Calculated properties

* tetragonal BaIr2B2 (I4/mmm, tetragonal), (1 0 1) face, 3.7-Å-thick slab: PET-MAD-S 1.6 (machine-learned potential) E_surf 1.49 J m⁻²
* orthorhombic ZrMoN2 (Pnma, orthorhombic), (0 1 0) face, 7.6-Å-thick slab: HSE06 (remark: doubtful: it includes the strain energy of another functional's geometry) E_surf 2.43 J m⁻²
* monoclinic TaW2Mo8 (C2/m, monoclinic), (0 0 1) face, 11.9-Å-thick slab: r2SCAN E_surf 3.50 J m⁻²
* trigonal Te (P3_121, trigonal), (0001) face, 7.9-Å-thick slab: rSCAN E_surf 0.54 J m⁻²